DFT results

| compound | symmetry | functional | result |
|---|---|---|---|
| F6K3Mo | Fm-3m | r2SCAN+U | average atomic basin volume of potassium from Bader analysis 21.2 Å³; average atomic basin volume of molybdenum from Bader analysis 12.5 Å³; average atomic basin volume of fluorine from Bader analysis 17.9 Å³ |
| Br2NpSe2 | C2/m | r2SCAN+rVV10 | average atomic basin volume of neptunium from Bader analysis 19.5 Å³; average atomic basin volume of selenium from Bader analysis 31.7 Å³; average atomic basin volume of bromine from Bader analysis 34.7 Å³ |